DFT results

At the DFT-HSE06 level, WCo7 (Fm-3m) shows a near-Fermi-level density of states (DOS, window half-width ≈ 0.2 eV) of 0.490 states/eV per atom, a spin polarization near the Fermi level of 61.15 % and a maximum local spin moment of 2.021 μB.